{"formula": "alpha-Al2O3", "sg": "R-3c", "case": "Ca on Al's site next to interstitial H, charge +1, C1 symmetry, local vibrational mode: the highest of 3, mainly a stretch of O-H", "xc": "r2SCAN", "remark": "rough, as the stretch pulls hard on its neighbours", "harmonic wavenumber [cm-1]": 3157, "harmonic wavenumber (D in place of the defect's H) [cm-1]": 2303, "harmonic wavenumber (¹⁸O in place of ¹⁶O at an O 0.99 Å from the defect's H) [cm-1]": 3146}